Within WC, HfTi$_2$C$_3$ [P$\bar{3}$m1, No. 164] is found to have an electronic density of states near the Fermi level (within about 0.2 eV) of 0.149 states/eV per atom.

Within DFT (PBEsol), LuS [Fm$\bar{3}$m, No. 225] (constrained to the LaS lattice) is found to have an electronic density of states near the Fermi level (within about 0.2 eV) of 0.601 states/eV per atom, an average v$_F$ of 6.902 10⁵ m/s, a c$_{11}$ of 41.45 GPa, a c$_{12}$ of 9.13 GPa, a c$_{44}$ of 6.07 GPa and an isotropically averaged Drude plasma energy of 5.929 eV.

Within DFT-LDA, WVN2 [P-6m2] (on the lattice of TaVN2) is found to have an electronic density of states near the Fermi level (within about 0.2 eV) of 0.478 states/eV per atom and an average v$_F$ of 4.417 10⁵ m/s.

Within DFT-LDA, C15 NaAu$_2$ is found to have an electronic density of states near the Fermi level (within about 0.2 eV) of 0.228 states/eV per atom.